Calculations on BiO4Y [#14] with r2SCAN meta-GGA yield a shear modulus of 57.0 GPa, a Young's modulus of 149 GPa, a Poisson ratio of 0.30, a density of 7.46 g/cm³, a hydrostatic bulk modulus of 121 GPa and a universal anisotropy index of 1.3. With r2SCAN meta-GGA, we obtain for Rh3ScSi2 [#74] a shear modulus of 96.6 GPa, a Young's modulus of 246 GPa, a Poisson ratio of 0.27, a density of 7.47 g/cm³, a hydrostatic bulk modulus of 175 GPa and a universal anisotropy index of 0.17. With r2SCAN meta-GGA, we obtain for Au2Ba6RhS [#146] a shear modulus of 9.1 GPa, a Young's modulus of 24.3 GPa, a Poisson ratio of 0.34, a density of 5.45 g/cm³, a hydrostatic bulk modulus of 25.4 GPa and a universal anisotropy index of 0.12. Calculations on Al2CoFe2IrTi2 [#115] with r2SCAN meta-GGA yield a shear modulus of 147 GPa, a Young's modulus of 360 GPa, a Poisson ratio of 0.22, a density of 8.46 g/cm³, a hydrostatic bulk modulus of 218 GPa and a universal anisotropy index of 0.00. With r2SCAN meta-GGA, we obtain for YCu4Au3O12 [Im-3] a shear modulus of 99.4 GPa, a Young's modulus of 256 GPa, a Poisson ratio of 0.29, a density of 9.06 g/cm³, a hydrostatic bulk modulus of 200 GPa and a universal anisotropy index of 0.00. Calculations on Ir4Ru [#87] with r2SCAN meta-GGA yield a shear modulus of 246 GPa, a Young's modulus of 605 GPa, a Poisson ratio of 0.23, a density of 20.6 g/cm³, a hydrostatic bulk modulus of 372 GPa and a universal anisotropy index of 0.19. Calculations on NdTaO4 [C2/c] with r2SCAN meta-GGA yield a shear modulus of 67.7 GPa, a Young's modulus of 176 GPa, a Poisson ratio of 0.30, a density of 8.11 g/cm³, a hydrostatic bulk modulus of 145 GPa and a universal anisotropy index of 0.40. Calculations on CSc2Se [#194] with r2SCAN meta-GGA yield a shear modulus of 88.8 GPa, a Young's modulus of 215 GPa, a Poisson ratio of 0.21, a density of 4.59 g/cm³, a hydrostatic bulk modulus of 123 GPa and a universal anisotropy index of 0.01. In the lab, Bi4Si3O12 (I-43d) shows a density of 6.6 g/cm³ (eulytite). Calculations on Bi4Si3O12 [I-43d] with r2SCAN meta-GGA yield a shear modulus of 55.7 GPa, a Young's modulus of 130 GPa, a Poisson ratio of 0.17, a density of 6.74 g/cm³, a hydrostatic bulk modulus of 65.4 GPa and a universal anisotropy index of 0.01. With r2SCAN meta-GGA, we obtain for Ga2Ni3Pt2 [#12] a shear modulus of 55.8 GPa, a Young's modulus of 153 GPa, a Poisson ratio of 0.37, a density of 12.9 g/cm³, a hydrostatic bulk modulus of 190 GPa and a universal anisotropy index of 1.1. Calculations on Ba2Ir4SbSn3 [#115] with r2SCAN meta-GGA yield a shear modulus of 35.1 GPa, a Young's modulus of 95.0 GPa, a Poisson ratio of 0.35, a density of 10.9 g/cm³, a hydrostatic bulk modulus of 108 GPa and a universal anisotropy index of 0.17. Calculations on Mg4InGa [C2/m] with r2SCAN meta-GGA yield a shear modulus of 19.1 GPa, a Young's modulus of 50.5 GPa, a Poisson ratio of 0.32, a density of 3.68 g/cm³, a hydrostatic bulk modulus of 46.7 GPa and a universal anisotropy index of 0.14.